Computed values

We ran r²SCAN on CaS4Ti2 (P-1) and found that its maximum local magnetic moment is 0.70 μB, its spontaneous magnetization is 0.00 T, its spin polarization ratio at the Fermi energy (absolute value) is 0.00 % and its E(lowest non-FM order) − E(FM) is -11 meV per magnetic atom.

As measured, CdP2 (tetragonal) has an electronic permittivity of 8.1 (single crystal, in the basal plane, 300 K, infrared reflectivity oscillator fit). We ran r2SCAN with independent particles and HSE06's gap on CdP2 (Pna21) and found that its polarization anisotropy of the absorption onset is 0.03 eV and its ε_∞ (IPA) is 8.33.